First-principles data

formula & symmetry & case & functional & remark & result \\
\hline
ZnCdGe2P3As & P1 & - & DFT-PBEsol & - & median optical transition energy E_med 3.441 eV \\
HF & Fm-3m & P = 1.5 GPa & DFT (LDA) & - & median optical transition energy E_med 7.819 eV \\
RbNiO6I & P312 & P = 6 GPa & TASK & - & median optical transition energy E_med 4.700 eV \\
NaBrF2 & R-3m & -3.6% biaxial strain in the (0001) plane, other dimensions held & DFT-r2SCAN & - & median optical transition energy E_med 8.687 eV; strain-induced change in total energy 10.82 meV atom⁻¹; direction-averaged in-plane stress σip (positive for tension) -2.627 GPa \\
ordered Cd0.25Zn0.75O & R-3m & - & DFT-r2SCAN & - & median optical transition energy E_med 7.656 eV \\
Mg3BN3 & P4/mmm & - & TASK & - & median optical transition energy E_med 9.247 eV \\
LaYbH2O4 & Pm & (100)-plane biaxial strain: -1.6% & DFT-PBEsol & 4f levels left out & median optical transition energy E_med 9.559 eV; strain-induced change in total energy 3.699 meV atom⁻¹; direction-averaged in-plane stress σip (positive for tension) -3.057 GPa \\
monoclinic Ba2BiTaO6 & - & -0.75% uniaxial deformation along [001] & TASK & - & median optical transition energy E_med 8.317 eV \\
ordered Al0.75In0.25N & Pm-3m & - & TASK & - & median optical transition energy E_med 10.14 eV \\
N & C2221 & - & MS1 & - & median optical transition energy E_med 12.46 eV \\
HfSi3C4 & Amm2 & Imm2 ordering, 42% unlike pairs & M06-HF & - & median optical transition energy E_med 11.71 eV \\
β-SnS & Cmcm & -0.8% uniaxial deformation along [010] & SCAN & - & median optical transition energy E_med 2.755 eV \\
CaZrO3 & P4/mbm & - & TASK & - & median optical transition energy E_med 9.912 eV \\
YBiCu2Te4 & P2/m & - & mBJ & - & median optical transition energy E_med 3.105 eV \\
MgCdSn2O4 & Pmm2 & - & TASK & - & median optical transition energy E_med 4.910 eV \\
La2MoO6 & I-42m & - & EV93 & - & median optical transition energy E_med 7.776 eV \\
Nb2Os3Sn2 & R3m & -3% uniaxial strain along [0001] & SCAN+rVV10 & - & median optical transition energy E_med 2.963 eV; strain-induced change in total energy 15.75 meV atom⁻¹; uniaxial stress σ (positive in tension) -9.786 GPa \\
2H-GaAs & - & under +3.6% shear between [0001] and [1-100] & r2SCAN+D4 & - & median optical transition energy E_med 4.209 eV; strain-induced change in total energy 3.437 meV atom⁻¹; shearing stress 1.368 GPa \\
perovskite CdTiO3 & Pnma & +0.8% uniaxial deformation along [001] & DFT-PBEsol & - & median optical transition energy E_med 4.654 eV; strain-induced change in total energy 0.469 meV atom⁻¹; uniaxial stress σ (positive in tension) 1.893 GPa \\
ordered GeTe0.5S1.5 & C2 & -1% uniaxial deformation along [010] & DFT-PBEsol & - & median optical transition energy E_med 4.472 eV; strain-induced change in total energy 0.249 meV atom⁻¹; uniaxial stress σ (positive in tension) -0.183 GPa \\
Rb3CoH6 & Fm-3m & (111)-plane biaxial strain: +1.2% & DFT-PBEsol & - & median optical transition energy E_med 6.098 eV; strain-induced change in total energy 0.480 meV atom⁻¹; direction-averaged in-plane stress σip (positive for tension) 0.562 GPa \\
ScAl6GaN8 & P3m1 & - & rSCAN & - & median optical transition energy E_med 8.751 eV \\
MgZnIn4O8 & Amm2 & - & DFT-r2SCAN & - & median optical transition energy E_med 8.184 eV \\
La2ScAlO6 & R-3 & - & DFT-PBEsol & - & median optical transition energy E_med 8.275 eV \\